Computed values

We ran DFT (r2SCAN) on Mn2InCr3Se8 (R-3m) and found that its theoretical band gap is 0.46 eV.

We ran hybrid DFT (HSE06) on AuSiP (R3m) and found that its theoretical band gap is 1.39 eV.

When Np₂H₂SeS (P3̄m1) is calculated with hybrid DFT (HSE06), the theoretical band gap is 1.36 eV.

When Ca2LaPtO6 (P21/c) is calculated with DFT (r2SCAN), the theoretical band gap is 0.00 eV.

We ran hybrid DFT (HSE06) on AgMnIrCl6 (P-31c) and found that its theoretical band gap is 3.28 eV.

We ran hybrid DFT (HSE06) on KCo2RhCl8 (R-3) and found that its theoretical band gap is 2.97 eV.

We ran DFT (r2SCAN) on BiAgPd₃ (P2₁/m) and found that its theoretical band gap is 0.00 eV.

When NpPd₂K₂Se₄ (C2/m) is calculated with hybrid DFT (HSE06), the theoretical band gap is 0.00 eV.

When BeNa₂Te₂ (Ibam) is calculated with r2SCAN+rVV10, the theoretical band gap is 2.62 eV.

When VScNaBr₆ (P3̄1c) is calculated with hybrid DFT (HSE06), the theoretical band gap is 3.15 eV.

We ran hybrid DFT (HSE06) on AgPuAsO (P4/nmm) and found that its theoretical band gap is 0.00 eV.

We ran hybrid DFT (HSE06) on PaRb₃O₄ (P2/c) and found that its theoretical band gap is 4.53 eV.

When Ti₃Cu₂O₈ (C2/m) is calculated with hybrid DFT (HSE06), the theoretical band gap is 3.61 eV.

We ran hybrid DFT (HSE06) on KLiSiP2 (C2/m) and found that its theoretical band gap is 1.13 eV.

When LaRh2GaGe (I4mm) is calculated with DFT (r2SCAN), the theoretical band gap is 0.00 eV.

We ran hybrid DFT (HSE06) on Np₃YTl₄S₈ (R3̄m) and found that its theoretical band gap is 1.67 eV.

When LaAu2ZnAl2 (P-3m1) is calculated with DFT (r2SCAN), the theoretical band gap is 0.00 eV.

When SnZrAgS₄ (Imma) is calculated with hybrid DFT (HSE06), the theoretical band gap is 0.00 eV.

When Y₆SbAs₃P₂ (C2/m) is calculated with hybrid DFT (HSE06), the theoretical band gap is 0.00 eV.

When WTa₃Ba₂O₁₂ (R3̄m) is calculated with hybrid DFT (HSE06), the theoretical band gap is 1.70 eV.

When Yb₆Cl₁₃ (C2/c) is calculated with DFT (r2SCAN), the theoretical band gap is 0.00 eV.

When Pt₆Ca₂Ge (C2/m) is calculated with hybrid DFT (HSE06), the theoretical band gap is 0.00 eV.

We ran hybrid DFT (HSE06) on C17H13FO4S (P-1) and found that its theoretical band gap is 2.87 eV.

When indium sesquioxide (C2/m) is calculated with hybrid DFT (HSE06), the theoretical band gap is 2.52 eV. In experiments on In2O3 (bixbyite, Ia-3), the optical gap is 3.71 eV.